bare α-Al<sub>2</sub>O<sub>3</sub> (0001) substrate, surface O atom (bonded to 3 Al, and to Ga of the adsorbate; 0.1 Å below the adsorbate-free surface's top heavy atom; one of 3 alike) beside intact adsorbed GaCl3, adsorbate coverage of 0.73 per nm² | r2SCAN+rVV10 | distance from O to its nearest bonded Al neighbour: 1.80 Å | longest O-Al bond distance: 2.03 Å | O(surface)-Ga(adsorbate) bond distance: 1.98 Å